ωB97X-D3(BJ) gives gaseous Co(iPr-amd)2⁺ (triplet, cation of: bis(N,N'-diisopropylacetamidinato)cobalt) a distance from the Co centre to the nearest ligand N atom of 1.887 angstrom, a maximum Co–N distance (central atom to ligand) of 1.899 angstrom, a smallest N–Co–N bond angle of 70 deg and a maximum N-Co-N angle of 169 deg.